Computed values

r2SCAN+rVV10 predicts that the point defect P_i in 1T-hafnium disulphide (remark: the guest may have taken a host atom's site) has a distance from the P atom to its nearest neighbour, S (charge +3) of 2.15 Å.
HSE06 predicts that P on S's site in zinc-blende CdS (F-43m) has a distance from the P atom to its nearest neighbour, S (charge +2) of 2.11 Å, a displacement of the P atom from the lattice site (charge +2) of 1.11 Å, a distance from the P atom to its nearest neighbour, S (charge +1) of 2.21 Å, a displacement of the P atom from the lattice site (charge +1) of 0.70 Å, a distance from the P atom to its nearest neighbour, Cd (charge 0) of 2.51 Å and a displacement of the P atom from the lattice site (charge 0) of 0.06 Å.
HSE06 predicts that interstitial P in 2H-WS2 (P63/mmc) has a distance from the P atom to its nearest neighbour, S (charge 0) of 1.91 Å and a distance from the P atom to its nearest neighbour, S (charge -1) of 1.88 Å.